First-principles data

PBEsol predicts that AgPO$_{3}$ in #12 has a minimum optical phonon frequency ω$_{min}$ at the Γ point (imaginary modes negative) of 52.20 cm⁻¹.
PBEsol gives MnCo$_{3}$Ga$_{4}$ intermetallic in #123 a magnetization M of 0.29 μ_B/atom.
PBEsol gives L12 Pt$_{3}$Ge a V/N of 15.0 Å³/atom.
PBEsol predicts that Pb$_{3}$SnS$_{2}$Se$_{2}$ in #65 has a K$_{0}$ of 57 GPa.
optB88-vdW predicts that PtSb2 in Fm-3m has a minimum optical phonon frequency ω$_{min}$ at the Γ point (imaginary modes negative) of 104.0 cm⁻¹.
HSE06 predicts that Ag$_{7}$Pt intermetallic in #225 has a DOS near E$_{F}$ (about ±0.2 eV) of 0.190 states/eV per atom.
AM05 predicts that CoCuZnAl intermetallic in #35 has a magnetization M of 0.08 μ_B/atom.
SCAN+rVV10 predicts that NOClF$_{4}$ in #108 (under an applied pressure of 3 GPa) has a V/N of 12.2 Å³/atom.
rVV10 gives the indium lead chromium fluoride InPbCrF$_{6}$ in #143 a magnetization M of 0.33 μ_B/atom.
PBEsol predicts that Sr2CuSn3 in Cm has a K$_{0}$ of 45 GPa.
PBEsol predicts that Tl2CdZnF6 in Fm-3m has a formation energy of -2.03 eV per atom.
HSE06 gives NbTiN in P31m (on the lattice of NbVN) a DOS near E$_{F}$ (about ±0.2 eV) of 0.236 states/eV per atom.